According to r²SCAN, Ta2GeC (R3m, no. 160) has an interband contribution to ε2 at 0.5 eV of 56, an interband contribution to ε2 at 0.75 eV of 36, an interband contribution to ε2 at 1 eV of 28, an interband contribution to ε2 at 1.25 eV of 31, an interband contribution to ε2 at 1.5 eV of 27 and an interband contribution to ε2 at 2 eV of 20.
At the r²SCAN level, Pd2RhV2 (I4/mmm, no. 139) shows an interband contribution to ε2 at 0.5 eV of 89, an interband contribution to ε2 at 0.75 eV of 82, an interband contribution to ε2 at 1 eV of 55, an interband contribution to ε2 at 1.25 eV of 45, an interband contribution to ε2 at 1.5 eV of 40 and an interband contribution to ε2 at 2 eV of 34.
According to r²SCAN, RhNdSi2 (Cmcm, no. 63) has an interband contribution to ε2 at 0.5 eV of 45, an interband contribution to ε2 at 0.75 eV of 29, an interband contribution to ε2 at 1 eV of 24, an interband contribution to ε2 at 1.25 eV of 17, an interband contribution to ε2 at 1.5 eV of 12 and an interband contribution to ε2 at 2 eV of 13.
According to r²SCAN, TiMoGa (I4/mmm) has an interband contribution to ε2 at 3 eV of 17 and an interband contribution to ε2 at 5 eV of 9.7.
According to r²SCAN+U, ScFe2Sr3O9 (P-3m1, no. 164) has an interband contribution to ε2 at 3 eV of 6.4 and an interband contribution to ε2 at 5 eV of 1.1.
At the r²SCAN level, VTa5 (Cmcm, no. 63) shows an interband contribution to ε2 at 0.5 eV of 64, an interband contribution to ε2 at 0.75 eV of 50, an interband contribution to ε2 at 1 eV of 45, an interband contribution to ε2 at 1.25 eV of 41, an interband contribution to ε2 at 1.5 eV of 40 and an interband contribution to ε2 at 2 eV of 34.
According to r²SCAN, Rh2MnW (P4/mmm, no. 123) has an interband contribution to ε2 at 3 eV of 29 and an interband contribution to ε2 at 5 eV of 9.1.
According to r²SCAN, AgMg (Pnma, no. 62) has an interband contribution to ε2 at 3 eV of 6.9 and an interband contribution to ε2 at 5 eV of 2.3.
At the r²SCAN level, Mg5CuAg6 (Immm) shows an interband contribution to ε2 at 0.5 eV of 91, an interband contribution to ε2 at 0.75 eV of 32, an interband contribution to ε2 at 1 eV of 11, an interband contribution to ε2 at 1.25 eV of 5.7, an interband contribution to ε2 at 1.5 eV of 5.1 and an interband contribution to ε2 at 2 eV of 8.2.
At the r²SCAN level, Ru12Y2Si7 (P-6, no. 174) shows an interband contribution to ε2 at 0.5 eV of 104, an interband contribution to ε2 at 0.75 eV of 59, an interband contribution to ε2 at 1 eV of 45, an interband contribution to ε2 at 1.25 eV of 33, an interband contribution to ε2 at 1.5 eV of 25 and an interband contribution to ε2 at 2 eV of 25.
At the r²SCAN level, Pt2As (C2/m, no. 12) shows an interband contribution to ε2 at 0.5 eV of 69, an interband contribution to ε2 at 0.75 eV of 60, an interband contribution to ε2 at 1 eV of 43, an interband contribution to ε2 at 1.25 eV of 31, an interband contribution to ε2 at 1.5 eV of 26 and an interband contribution to ε2 at 2 eV of 18.
According to r²SCAN+rVV10, La2TeS (R-3m, no. 166) has an interband contribution to ε2 at 3 eV of 4.0 and an interband contribution to ε2 at 5 eV of 7.2.